Computed values

Ti2MnAu2CoAl2 (P-4m2, No. 115) was studied in PET-OMat-S (machine-learned potential), where its VRH shear modulus G equals 49.70 GPa, its Hill-averaged Young's modulus equals 133.2 GPa, its single-crystal elastic constant C11 equals 169.0 GPa, its single-crystal elastic constant C12 equals 119.8 GPa, its single-crystal elastic constant C13 equals 119.7 GPa and its single-crystal elastic constant C33 equals 201.3 GPa.

Within PET-OMat-S (machine-learned potential), RuCo3Ni2 (Amm2, No. 38) is found to have a VRH shear modulus G of 96.41 GPa, a Hill-averaged Young's modulus of 245.6 GPa, a VRH Poisson's ratio of 0.274, a vL (polycrystal) of 5.664 km/s, an aggregate shear-wave velocity VS of 3.162 km/s and a Debye temperature derived from elastic moduli of 466.4 K.

Rb2MgZnF6 (Fm-3m, No. 225) was studied in DFT (PBEsol), where its VRH shear modulus G equals 40.63 GPa, its Hill-averaged Young's modulus equals 103.4 GPa, its single-crystal elastic constant C11 equals 124.7 GPa, its single-crystal elastic constant C12 equals 51.10 GPa and its single-crystal elastic constant C44 equals 43.41 GPa.

Ce2NiRh5B2 (I4/mmm, No. 139) was studied in MACE-MPA-0 (machine-learned potential), where its VRH shear modulus G equals 51.92 GPa, its Hill-averaged Young's modulus equals 142.1 GPa, its single-crystal elastic constant C11 equals 252.1 GPa, its single-crystal elastic constant C12 equals 167.2 GPa, its single-crystal elastic constant C13 equals 123.3 GPa and its single-crystal elastic constant C33 equals 286.4 GPa.